First-principles data

Br6 Pt1 S2 in No. 2, scheme: MBD-FI, parts: molecules; PBE+MBD-FI; PBE+MBD-FI volume per atom 30.61 Å³ per atom; lattice energy E_latt (PBE+MBD-FI) 136.1 kJ mol⁻¹
TaI3Br2 in P63/mmc, scheme: MBD-FI, parts: molecules; PBE+MBD-FI; PBE+MBD-FI volume per atom 45.02 Å³ per atom; lattice energy E_latt (PBE+MBD-FI) 64.2 kJ mol⁻¹